When a nonpolar o-phase (Pbcn) HfO2 (010) film with 6 layers of metal ions and vacuum on both sides (indexing cell 4.9 Å × 5.7 Å × 5.2 Å, H2O uptake of 1 per 25 Å² per side) is calculated with HSE06 on r2SCAN+rVV10 geometries (remark: not checked against measurements; it may have no barrier to the lower form; sensitive to the arrangement of H; only metastable), the unsigned vacuum potential jump ΔV_vac between opposite faces is 0.00 eV and the Δ(E_vac − E_VBM) relative to the bare film (bulk VBM, mean of the two faces) is -0.56 eV.
We ran r2SCAN+rVV10 on a free-standing (110) film of 4 cation layers cut from rutile (P42/mnm) GeO2 (2×1 cell, with 2 NH3 taken up on each face per 36 Å² cell) (remark: not checked against measurements; sensitive to the arrangement of H) and found that its unsigned vacuum potential jump ΔV_vac between opposite faces is 0.00 eV and its Δ(E_vac − E_VBM) relative to the bare film (bulk VBM, mean of the two faces) is -2.68 eV.
We ran LDA on r2SCAN+rVV10 geometries on an unsupported (100) thin film of fluorite-structured CeO2 (Fm-3m) with 6 cation layers (1 HF adsorbed on each surface per 29 Å² cell) (remark: not checked against measurements; sensitive to the arrangement of H) and found that its unsigned vacuum potential jump ΔV_vac between opposite faces is 0.00 eV.